DFT results

Compound, Space group, System, Method, Mean atomic volume [Å³ per atom]
TaNb2N3, P-62c, -, DFT (PBEsol), 11.2
zirconium trisulphide, P21/m, [100] axis strained uniaxially by +1%, rVV10, 21.5
ordered Mg1.75Zn0.25Sn, P-43m, -, DFT-LDA, 24.2
ordered Sc0.5Ga0.25Al0.25N, I-4, +2.4% (001) biaxial strain, DFT (PBEsol), 12.6